Calculated properties

tetragonal MgHg$_{4}$Te$_{5}$ (magnesium mercury telluride) (I-4m2), (001) slab, top layer a half-occupied layer of Hg, then Te, Hg, Te and Mg, from the bulk band edges by HSE → VBM depth below vacuum 5.2 eV
tetragonal Be$_{2}$SnGeP$_{4}$ (I-4), (001) slab, top layer a half-occupied layer of BeSn, then 2 P, from the bulk band edges by HSE → VBM depth below vacuum 4.8 eV
triclinic C$_{20}$H$_{32}$CdN$_{4}$O$_{6}$S$_{2}$ (P-1), (101) slab, top layer O (out of OH$_{2}$S), then H, H (out of CH$_{3}$), CH$_{2}$ (out of CH$_{3}$), H$_{2}$S (out of OH$_{2}$S) and N, from the bulk band edges by r2SCAN+rVV10 → VBM depth below vacuum 6.2 eV
Sr$_{2}$MnSi$_{2}$O$_{7}$ melilite, (110) slab, top layer Sr, then 2 O, from the bulk band edges by r2SCAN+U → VBM depth below vacuum 4.2 eV
tetragonal SrCuTeF (P4/nmm), (101) slab, top layer Sr, then CuF, from the bulk band edges by HSE → VBM depth below vacuum 3.1 eV
CdGeO3 ilmenite (R-3), (01-12) surface, ending in O over CdO, from the bulk band edges by r²SCAN → VBM depth below vacuum 7.0 eV
2H-VS$_{2}$ (P6$_{3}$/mmc), (0001) slab, top layer S, then V, from the bulk band edges by r2SCAN+rVV10 → VBM depth below vacuum 6.0 eV
monoclinic SiSe$_{2}$ (P2$_{1}$/c), (100) slab, top layer Se, then Se and Si, from the bulk band edges by r2SCAN+rVV10 → VBM depth below vacuum 6.1 eV